ωB97M-V//ωB97X-D3(BJ) gives the product complex for the gas-phase silylation reaction MoOCl₃ + SiH₂Cl₂ → MoO(SiHCl₂)Cl₂ + HCl (spin multiplicity 2) (remark: not checked against measurements) an enthalpy minus the summed enthalpies of the isolated reactants, all at 298 K of 32.9 kJ mol⁻¹.

PBE0-D3(BJ)//ωB97X-D3(BJ) (ωB97X-V for some structures) gives the reactant complex of the gas-phase protolysis ReCl5 + CH3CH(CH3)OH → Re(CH3CH(CH3)O)Cl4 + HCl (triplet) (remark: not checked against measurements; strong spin-orbit coupling is left out) an enthalpy minus the summed enthalpies of the isolated reactants, all at 298 K of -74.3 kJ mol⁻¹.